Simulation summary

Calculations on Pb₂Cd₂S₃Se (R3̄m, No. 166) (+3.6% shear strain between [1-100] and [0001]) with DFT-PBEsol yield a calculated direct gap Eg,dir of 0.799 eV.